crystal	symmetry	functional	remark	ΔH_mix relative to Cs2AgInBr6 (Fm-3m) and Rb2AgInBr6 (Fm-3m) [meV/atom]
CsRbAgInBr6	F-43m	GGA-PBE	doubtful: it includes the strain energy of another functional's geometry	0.380